First-principles data

| Compound | Space group | Method | Formation energy [eV per atom] | experimental value |
|---|---|---|---|---|
| brownmillerite Sr₂In₂O₅ | - | HSEsol | -2.23 | - |
| CdI2-type SiS₂ | - | HSE06+D3 | -0.71 | SiS2 (Ibam): formation enthalpy = -250.6 kJ/mol (298 K) |
| lithium magnesium germanide LiMgGe | Pmmn | DFT (r2SCAN) | -0.34 | - |
| 1T-RhTe2 | P-3m1 | vdW-DF3-opt2 | -0.38 | - |
| zirconium tantalum silicide ZrTaSi | I4/mmm | DFT (r2SCAN) | -0.76 | - |
| intermetallic Li₃Au₁₃ | Im-3m | DFT (r2SCAN) | -0.27 | - |
| Ag₂BeGeSe₄ | I-4 | DFT (r2SCAN) | -0.41 | - |
| magnesium aluminum telluride MgAl₂Te₄ | I-4 | hybrid DFT (HSE06) | -0.73 | - |
| ThNBr | P4/nmm | DFT (r2SCAN) | -2.24 | - |
| half-Heusler ZrIrAs | F-43m | DFT (r2SCAN) | -1.06 | - |
| spinel MnFe2O4 | Fd-3m | DFT (r2SCAN) | -1.79 | formation enthalpy = -1226.3 kJ/mol (298 K) |
| intermetallic FePd₂ | I4₁/amd | DFT (r2SCAN) | -0.14 | - |
| NOF | P2₁2₁2₁ | optB86b-vdW | -0.56 | - |
| intermetallic OsPt₄ | R-3m | DFT (r2SCAN) | 0.04 | - |
| C₆O₂N₄F₆ | P2₁/c | r2SCAN+rVV10 | -0.75 | - |
| strontium copper silicide Sr₄Cu₃Si | Pmm2 | r2SCAN+rVV10 | -0.15 | - |